Calculated properties

compound  symmetry  system  method  calculated band gap [eV]
hafnium molybdenum germanide (HfMoGe)  Pnma, #62  [010] axis strained uniaxially by +1%  hybrid DFT (HSE06)  0.00
sodium lithium bismuth chloride (NaLi$_{2}$BiCl$_{6}$)  R3, #146  -  hybrid DFT (HSE06)  4.93
palladium gallium boride (Pd$_{3}$Ga$_{2}$B)  Pmm2, #25  -  HISS+SOC  0.00
HfCuSn  P4/nmm  -  hybrid DFT (HSE06)  0.00
CaClI  C2/m, #12  -  evGW0@r2SCAN  6.95
intermetallic Pt$_{2}$AuAl  P4/mmm, #123  -  DFT (PBEsol)  0.00
SrMg$_{2}$AsBi  P3m1, #156  -  B3PW91  1.50
intermetallic Sc$_{3}$Pd$_{2}$Ni  P4/mmm, #123  uniaxial strain ∥ [110]: -3%, transverse dimensions constant  optB88-vdW  0.00